Simulation summary

Ta2C (Fd-3m) was studied in PET-OMat-S (machine-learned potential) (remark: doubtful: the cell is unstable against strain in DFT), where its bulk modulus B_0 equals 237 GPa.